DFT results

According to harmonic transition-state theory on optB88-vdW//rev-vdW-DF2, the step in which adsorbed H₂O and adsorbed F react to give adsorbed HF and adsorbed OH on Ir(111) (remark: the same calculation in rev-vdW-DF2 missed its lab check on barriers; the saddle is only one stage's, and another may be higher; DFT didn't follow the whole path) has a log10 of the forward reaction rate per site in s⁻¹ at unit coverages and 200 °C of 10.3, a log10 of the forward reaction rate per site in s⁻¹ at unit coverages and 300 °C of 10.9, a log10 of the forward reaction rate per site in s⁻¹ at unit coverages and 400 °C of 11.2 and a log10 of the backward rate constant in site⁻¹ s⁻¹ at 300 °C and unit coverages of 12.8.
At the harmonic transition-state theory on RPBE//rev-vdW-DF2 level, splitting of chemisorbed WOI₂ into adsorbed WOI and an iodine adatom on Si-terminated WSi₂(112) with the tetragonal structure (remark: the surface itself rearranges; no saddle, as the path falls straight to the products) shows a log10 of the forward rate constant in s⁻¹ at 200 °C of 13.0, a log10 of the forward rate constant in s⁻¹ at 300 °C of 13.1 and a log10 of the forward rate constant in s⁻¹ at 400 °C of 13.1.